First-principles data

crystal; space group; case; functional; remark; result
VSnSe4; -; sheet, +2% uniaxial strain along a shortest lattice vector; LDA; doubtful; largest spin moment on one atom 0.001 μB
Sn3S4Se2; P-3m1, #164; ordered P-3m1 structure with 17% unlike-atom pairs; PET-MAD-S 1.6+D3(BJ) (machine-learned potential); -; formation energy -0.54 eV per atom
ordered ThSbSe0.5S0.5; P21/m, #11; at 3 GPa; GGA-PBEsol; -; density of states within about 0.4 eV of the Fermi level 0.550 states/eV per atom
HfSnSeS3; -; two-dimensional (2D) nanosheet, uniaxial strain εxx = -2%, x ∥ shortest lattice vector; GGA-PBE; -; work function 6.25 eV